Q: What does HISS give for a Ga dangling bond (backed by three N) after H addition, near the Al₂SiO₅/GaN(0001) interface (0.8 Å into the GaN from its (0001) gallium-face interface with Al₂SiO₅ (interface 1)) (remark: one site in one model; a lower structure may be missing; not checked against measurements)?
A: The energy gain on capture of a neutral H atom from vacuum (Fermi level at the centre of the GaN gap, positive if exothermic) is 1.87 eV and the energy released on binding a free H atom with the Fermi level at the bottom of the GaN conduction band is 3.24 eV.

Task: estimate the r2SCAN+rVV10//rev-vdW-DF2 result for the reaction ZnF2* → ZnF* + F* on Pt(111) (remark: the same calculation in rev-vdW-DF2 missed its lab check).
Answer: activation energy (E_a) relative to the adsorbed reactant state 0.34 eV and apparent activation barrier, referenced to the gas-phase reactant -1.15 eV

Task: estimate the detailed balance with unit sticking on r2SCAN+rVV10//rev-vdW-DF2 result for Si/Ti-terminated Ti₅Si₃(0001) with adsorbed Ti(C₆H₆)₂ (remark: the same calculation in rev-vdW-DF2 missed its lab check on binding energies; run without spin, with rev-vdW-DF2's change with spin added).
Answer: log10 k_des(200 °C) in s⁻¹ -9.8, log10 k_des(300 °C) in s⁻¹ -4.8 and log10 k_des(400 °C) in s⁻¹ -1.3

Task: estimate the optB88-vdW on rev-vdW-DF2 geometries result for an ordered monolayer of the carboxylic acid C9H18O2 (R-COOH → RCOO* + ½ H2, R = octyl) on bare Ni(111) (3.85 molecules per nm², 1 per cell) (remark: this kind of calculation missed its lab check; such changes were mostly too negative; noisy by about 0.05 eV).
Answer: work function change upon coating -1.33 eV

Task: estimate the HSE06 result for the v_{B}-Hᵢ complex in boron nitride (space group F-43m) (charge +1, spin 3/2, about C3v symmetry, nucleus: B with 4 N at 1.53 to 1.57 Å, 1.53 Å from the atom with the most spin, mean of 6 alike) (remark: a state with opposed spins is lower; not HSE06's ground state; in a test radical the isotropic part was over 25% off the all-electron value).
Answer: a_iso(¹¹B) -7.11 MHz and A_dip(¹¹B) (A∥ = A_iso + 2A_dip) 1.05 MHz

Task: estimate the PBEsol (partly with r2SCAN force constants) + T-matrix and Boltzmann transport result for interstitial Ni in beta-Ga2O3 (space group C2/m) (charge +2, 2 unpaired electrons, no free-carrier scattering, 1e20 defects/cm³, averaged over directions) (remark: the same calculation in r2SCAN missed its lab check on dopants that give free carriers; the defect's scattering is probably a little low; leaves out scattering by the defect's spin or reorientation).
Answer: k_L (T = 200 K) 18.9 W m-1 K-1, k_L (T = 400 K) 9.85 W m-1 K-1 and k_L (T = 600 K) 6.82 W m-1 K-1

Task: estimate the r2SCAN result for an O atom (bonded to 3 In; 2.93 Å from the defect) at an O vacancy (charge 0; the missing O was bonded to 2 In and 1 Ga; nearest metals Ga at 1.6 Å, In at 2.0 Å, In at 2.6 Å, In at 3.1 Å and In at 3.4 Å) in indium gallium oxide (amorphous, 2 In per 1 Ga) (remark: such values missed their lab check; a learned potential made the glass).
Answer: ¹⁷O quadrupolar coupling constant C_Q 3.80 MHz and asymmetry parameter η of the electric field gradient tensor 0.18

Task: estimate the rev-vdW-DF2//r2SCAN+rVV10 result for the reaction O-H* + Si2Cl6 → O-Si(SiCl3)Cl2* + HCl (first ligand exchange; SiCl3 = trichlorosilyl) on wurtzite ZnO(10-10), hydroxylated with 3.0 nm⁻² terminal OH, 3.0 nm⁻² bridging OH and 3.0 nm⁻² H₂O (1.34 nm² surface cell) (remark: r2SCAN+rVV10 missed its lab check on barriers; a barrierless path may exist; a lower path may exist).
Answer: transition state energy with respect to the isolated reactants -0.13 eV, reverse activation barrier with an intermediate as starting state 0.88 eV and energetic span δE, max(E_j − E_i) with state j after state i, desorption included 0.40 eV

Task: estimate the DD-PBE0 on HSE06 geometries result for the point defect Rh_{Ga} in IGZO (space group P2/m) (Ga and Zn ordered in rows, charge 0, spin 1, about Cs symmetry, nucleus: Ga with 5 O at 1.87 to 2.19 Å, 3.35 Å from the atom with the most spin, mean of 2 alike).
Answer: C_Q(⁶⁹Ga) 11.8 MHz and net spin within the atom's Voronoi cell 0.007 electrons

Task: estimate the result of a collision-limit estimate on PBE0-D3(BJ) for the gas-phase reaction [Sr(NEt2)2]2 → 2 Sr(NEt2)2 (remark: not checked against measurements).
Answer: log10 of an upper bound on the high-pressure rate constant in s⁻¹ at 200 °C -3.0, log10 of an upper bound on the high-pressure rate constant in s⁻¹ at 300 °C 1.3 and log10 of an upper bound on the high-pressure rate constant in s⁻¹ at 400 °C 4.2

Task: estimate the r2SCAN on HSE06 geometries result for the point defect Ni_{Ti} in tetragonal strontium titanate (charge -2, spin 1, about C4h symmetry, nucleus: O with 1 Ti at 1.82 Å, 1 Ni at 2.04 Å and 4 Sr at 2.70 to 2.76 Å, 2.04 Å from the atom with the most spin, mean of 6 alike) (remark: some of the distortion may be the host's own).
Answer: ¹⁷O quadrupole coupling constant -1.13 MHz and net spin within the atom's Voronoi cell 0.045 electrons

Task: estimate the DD-PBE0 on HSE06 geometries result for Ge on La's site next to N on O's site in hexagonal La2O3 (space group P-3m1) (charge +1, spin 1/2, on the O site with 4 La at a mean 2.39 Å, about C1 symmetry, nucleus: La with 7 O at 2.40 to 2.75 Å, 4.98 Å from the atom with the most spin) (remark: this charge is never the stable one).
Answer: net spin within the atom's Voronoi cell 0.005 electrons

Task: estimate the r2SCAN+rVV10 result for ZrO₂ (orthorhombic, Pca21, polar) with 6.25% of the anions replaced by Se (unstressed, Zr₃₂O₆₀Se₄ simulation cell, polarization switching of 32 f.u. along the lowest unconstrained path identified) (remark: not checked against measurements).
Answer: polarization reversal barrier 27.3 meV per formula unit

Task: estimate the B2GP-PLYP-D3(BJ)//ωB97X-D3(BJ) result for gaseous SeH(NHtBu) (name: (tert-butylamido)hydridoselenium) (remark: not checked against measurements).
Answer: vertical ionisation energy (VIE) 8.81 eV, EA (adiabatic, anion made up of loosely associated fragments) 0.35 eV and anion vertical detachment energy (anion consists of loosely bound fragments) 2.55 eV

Q: What does PBEsol give for the band of the Si-Si stretch of SiH bonded to two Cl and Si (mixed with the symmetric Si-Cl stretch of Cl bonded to Si; motion of the slab's own bonds; one mode per cell) at the reacting site after the step SiH2Cl2(g) → SiHCl2* + H* (at the two atoms of one dimer (bare Si and bare Si)) on pristine Si(001)(2×1) (cell area 2.4 nm²) (remark: the product may have lower forms)?
A: The average bond length for the stretching mode is 2.329 Å.

Q: What does r2SCAN give for Zn₂SnO₄ (P₄₁₂₂) with Ta at 3.1×10²¹ cm⁻³ on 25% of Sn sites (neutral dopants in a periodic supercell, undoped r2SCAN lattice parameters, without SOC) (remark: not checked against measurements)?
A: The doping-induced shift of the lowest sublevel of the split valence band edge is -0.338 eV, the spectral weight in the lowest-energy level arising from valence band edge splitting is 20 %, the doping-induced shift of the second-lowest VBM-derived level is -0.125 eV, the spectral weight w of the second-lowest-lying state split from the VB edge is 53 %, the shift upon doping of the third-lowest split VB-edge level is 0.069 eV and the third-lowest split VB-edge level spectral weight is 22 %.

Q: What does optB88-vdW//rev-vdW-DF2 give for the reaction Ni(CO)4* → Ni(CO)3* + CO* on Ni-terminated δ-Ni2Si(100) (axes b < a < c) precovered with 2.9 N(CH3)2 per nm² (surface cell area 1.05 nm²) (remark: the same calculation in rev-vdW-DF2 missed its lab check on clean surfaces' barriers; the layer rearranges into a higher form than its reference, and a lower one may exist; the saddle is mainly another motion than the bond's breaking)?
A: The apparent activation barrier, referenced to the gas-phase reactant is -1.65 eV.

Task: estimate the r2SCAN with half a core hole result for an O atom (neighbours Ga at 1.85 Å (which has 4 O), Zn at 1.97 Å (3 O), Zn at 2.04 Å (5 O), Zn at 2.21 Å (4 O); 2.92 Å from the defect) at an O vacancy (charge 0; the missing O was bonded to 1 Ga and 3 Zn; nearest metals Ga at 1.6 Å, Zn at 1.6 Å, Zn at 2.1 Å, Zn at 2.4 Å and Ga at 3.4 Å) in non-crystalline In–Ga–Zn oxide with [In]:[Ga]:[Zn] = 1:3:6 (smeared by 1 eV, energy axis anchored to the peak position measured for ZnO) (remark: not checked against measurements; a learned potential made the glass).
Answer: X-ray absorption cross-section σ at O K-edge peak 1 of 4 0.95 Mb, O K-edge XAS intensity at the top of peak 2 of 4 (as a cross section) 0.98 Mb, O K-edge XANES intensity at the top of peak 3 of 4 (as a cross section) 0.70 Mb and O K-edge absorption cross section at the 4th of 4 peaks 0.54 Mb

Q: What does r2SCAN ΔSCF on r2SCAN+rVV10 geometries give for a C atom (in C3H9O4Si; bonded to 3 H and Si) of the adsorbed product of the step O-SiHMe(OEt)* + O3 → O-SiMe(OEt)(OOOH)* (earlier: SiHMe(OEt)2 binds at O-H and loses OEt as EtOH) on (101)-oriented α-cristobalite SiO₂ with a single-silanol surface concentration of 4.9 × 10¹⁴ cm⁻² (surface coverage 0.61 nm⁻²) (remark: its lab check passed, but had no case like this; the product may have lower forms)?
A: The C 1s core ionization energy (relative to the vacuum level of the surface with no adsorbate, calibrated using one experimental peak) is 290.41 eV.

Q: What does LAK ΔSCF on r2SCAN geometries give for an O atom (of a hydroxyl; neighbours Zn at 2.04 Å (which has 4 O), Ga at 2.07 Å (5 O), Zn at 2.31 Å (4 O); H at 0.988 Å; 0.99 Å from the defect) at interstitial H (charge -1; as a hydroxyl; nearest metals Zn at 2.4 Å, Ga at 2.6 Å, Zn at 2.6 Å, Ga at 2.7 Å and Zn at 2.8 Å) in non-crystalline In–Ga–Zn oxide with [In]:[Ga]:[Zn] = 1:1:4 (remark: a learned potential made the glass; the structure isn't a minimum in HSE06; it may ionize in a larger cell; metals trap two of the electrons, and in HSE06 such forms are almost never as stable as charge +1; includes a lasting rearrangement of the glass; without the cell's charged background, about 0.2 eV higher per unit of positive charge)?
A: The ΔBE(O 1s) relative to the O mean in the defect-free film is 0.52 eV.

Q: What does r2SCAN-D4//ωB97X-D3(BJ) give for the reactant adduct in the vapor-phase ligand-exchange step Rh(CH₂CHCH₂)(CO)₂ + Ga(CH₃)₃ → Rh(CH₃)(CO)₂ + Ga(CH₂CHCH₂)(CH₃)₂ (S = 0) (remark: not checked against measurements)?
A: The enthalpy relative to the separated reactants at 298 K is -49.5 kJ mol⁻¹.

Task: estimate the PBE0-D3(BJ)/SMD//B3LYP-D4 result for Si–O bond cleavage in the silicon oxynitride cluster model Si(NH₂)₂(OH)-OSiH₃ by H₃PO₄ together with H₃O⁺ in aqueous solution (3 extra explicit H2O, [preassociated etchant] = 1 M, associative alternative to the lowest-energy path found) (remark: this method missed its lab check; rough, as a constrained structure stands in for a saddle).
Answer: overall free-energy barrier ΔG‡ (25 °C, largest climb from the reactants or any earlier minimum) 53.2 kJ mol⁻¹

Q: What does HSE06 on r2SCAN geometries give for Cd_Ga at the Sb core of the 90° Shockley partial dislocation in gallium antimonide (space group F-43m) (Burgers vector 1/6⟨112⟩, line along ⟨110⟩, glide plane (111), core structure: glide set, with the double-period reconstruction, one defect per 17.3 Å of line) (remark: the same calculation in r2SCAN missed its lab check in Si; includes the potential of a charged line, which depends on the cell; an electronic state is unsure)?
A: The binding energy to the dislocation in charge state -1 (positive = attractive) is 0.62 eV.

Task: estimate the r2SCAN with HSE06 band edges result for the point defect Sn_{In} in Al₃As₄In (space group P-43m) (ordered compound, μ_i set to the pure elements) (remark: not checked against measurements).
Answer: energy of defect formation with the Fermi level at the gap centre 0.77 eV and most stable charge state with the Fermi level at midgap 1 e

Q: What does r2SCAN give for a near-interface Si vacancy in HfO₂/Si(001) (4.6 Å into the Si from interface 2, the lower (001) face of Si against HfO2, at a site bonded to 4 Si) (remark: one site in one model; a nearby site is lower; a lower state of another sort isn't counted; the defect moves or rebonds away from this site; not converged with the cell's size; the same calculation in HSE06 missed its lab check)?
A: The Hubbard U of the defect level, U_eff, with q = 0 as the middle charge state is 0.85 eV and the Hubbard U of the defect level, U_eff, with q = -1 as the middle charge state is 0.15 eV.

Q: What does r2SCAN ΔSCF give for the point defect Ga_{P} in indium phosphide (charge +4, atom: Ga with 3 P at 2.70 Å and 6 In at 3.07 to 3.41 Å, part of the defect) (remark: such values missed their lab check, which had only other elements; one k-point can split like atoms by about 0.3 eV)?
A: The initial-state contribution to the Ga 2p core-level shift relative to substitutional Ga on the P site in charge state -2 is 3.34 eV.

Task: estimate the r2SCAN+rVV10 on rev-vdW-DF2 geometries result for an ordered monolayer of the amine C18H39N (R-NH2 → RNH2*, R = octadecyl) on bare Au(111) (4.58 molecules per nm², 1 per cell) (remark: not checked against measurements; without the herringbone reconstruction).
Answer: reaction energy per molecule relative to the uncoated surface and gas-phase molecules (negative = favorable) -2.01 eV and work function of the bare surface 5.25 eV

Task: estimate the r2SCAN result for the recoil ejection of O from the surface of Si0.5Ge0.5(100)-(2×1), with one H on each dimer atom, then modified (added O: 6.5 per nm²) (kick along the outward normal to the O atom, which has 1 O-Ge and 1 O-Si bonds to the surface and lies 1.23 Å below the highest atom, 1.22 nm² cell at 0 K) (remark: not checked against measurements).
Answer: unrelaxed removal energy of neutral O (all atoms fixed) 7.93 eV

Task: estimate the r2SCAN on HSE06 geometries result for Mo on C's site in C (space group Fd-3m) (charge -1, spin 1/2, about D2d symmetry, nucleus: C with 3 C at 1.50 Å and 1 Mo at 1.86 Å, 1.86 Å from the atom with the most spin, mean of 4 alike).
Answer: net spin within the atom's Voronoi cell 0.021 electrons

Task: estimate the HSE06 result for an adatom of Ni on the Se face of free-standing Janus 2H-MoSSe monolayer (remark: not checked against measurements).
Answer: binding energy of the free neutral atom to the sheet (positive if bound) 1.43 eV

Task: estimate the rev-vdW-DF2 result for Cl at the coincidence interface of Cu(111) with two sheets of 2H-MoS2 (1 solute per 1.04 nm², 19:12 surface unit cell match, twist angle 6.6°, MoS₂ strain -0.2% and -0.2%) (remark: not checked against measurements; an idealized interface, with no sites tried inside the MoS2).
Answer: min E_seg vs. substitutional solute in bulk Cu (E_seg < 0: segregation favored) -1.29 eV

Q: What does ωB97M-V/SMD//B3LYP-D4 give for the third intermediate in the aqueous cleavage of the Si-Si bond of SiH3-SiH3 (a cluster model of silicon) by F⁻ (2 further explicit waters, etchant at 1 mol/L, associative path; at this point: with the bond broken and a new group on the center)?
A: The q_IAO(central Si) is 1.06 e and the IAO partial charge of the leaving silicon atom is -0.30 e.